Computed values

Ga3Al2P4As [Imm2], neutral Ga vacancy (next to 1 As and 3 P), 30-atom cell by PBE (remark: doubtful: the moment doesn't fit the electron count, so bands are partly filled on this k-mesh) -> net spin magnetization integrated over the cell 1.109 μ_B, highest spin moment of any atom 0.162 μ_B
2-MnP4 [P-1], Fe substituting for Mn, 25% Fe by PBE -> net spin magnetization integrated over the cell 0.936 μ_B, highest spin moment of any atom 0.639 μ_B
BaC2N2S2 [#15], neutral N-site vacancy (VN), 28-atom cell by PBEsol -> net spin magnetization integrated over the cell 0.999 μ_B, highest spin moment of any atom 0.291 μ_B
Cd6S5Se [#156], As-on-Se substitution (AsSe), 1 in 4 by r2SCAN+D3(BJ)-ATM (remark: doubtful: the moment doesn't fit the electron count, so bands are partly filled on this k-mesh) -> net spin magnetization integrated over the cell 0.778 μ_B, highest spin moment of any atom 0.233 μ_B
K3Cl2Br [#187], neutral K-site vacancy (VK) (next to 3 Br and 3 Cl), 24-atom cell by PBE+D3(BJ) -> net spin magnetization integrated over the cell 1 μ_B, highest spin moment of any atom 0.243 μ_B
LaYNb2O8 [#5], Re-on-Nb substitution (ReNb) (site 2 of 2), 1 in 4 by PBEsol -> net spin magnetization integrated over the cell 2 μ_B
LiNO3 [R-3c], neutral N vacancy, 40-atom cell by LDA -> net spin magnetization integrated over the cell 1 μ_B, highest spin moment of any atom 0.277 μ_B
Rb3CuO2 [#14], neutral interstitial H (H_i), 24-atom cell by rSCAN -> net spin magnetization integrated over the cell 1 μ_B, highest spin moment of any atom 0.049 μ_B
Na6SnWO8 [#3], neutral Na-site vacancy (VNa) (site 2 of 6), 32-atom cell by LDA -> net spin magnetization integrated over the cell 1 μ_B, highest spin moment of any atom 0.223 μ_B
Nb2HfO6 [P42/mnm], neutral Nb vacancy, 36-atom cell by WC (remark: doubtful) -> net spin magnetization integrated over the cell 0.017 μ_B, highest spin moment of any atom 0.007 μ_B
normal spinel dimagnesium titanate, Cl-on-O substitution (ClO), 12.5% Cl by LDA -> net spin magnetization integrated over the cell 1 μ_B, highest spin moment of any atom 0.439 μ_B
Ga3Te2Se [#12], Cd-on-Ga substitution (CdGa) (next to 1 Ga, 2 Se and 1 Te), 1 in 18 by PBE+D3(BJ) (remark: doubtful) -> net spin magnetization integrated over the cell 0.250 μ_B, highest spin moment of any atom 0.027 μ_B
chromic fluoride [#167], Ni-on-Cr substitution (NiCr), 1 in 8 by vdW-DF -> net spin magnetization integrated over the cell 22 μ_B, highest spin moment of any atom 2.740 μ_B
InGa5N6 [#156], C-on-N substitution (CN) (site 2 of 6), 16.7% C by PBE+D3(BJ) (remark: doubtful) -> net spin magnetization integrated over the cell 0.130 μ_B, highest spin moment of any atom 0.021 μ_B
BeTeO4 [#82], Au-on-Be substitution (AuBe), 1 in 5 by mBJ -> net spin magnetization integrated over the cell 1 μ_B, highest spin moment of any atom 0.579 μ_B
MgSnP2 [#122], neutral Mg-site vacancy (VMg), 32-atom cell by PBEsol (remark: doubtful: the moment doesn't fit the electron count, so bands are partly filled on this k-mesh) -> net spin magnetization integrated over the cell 1.185 μ_B, highest spin moment of any atom 0.251 μ_B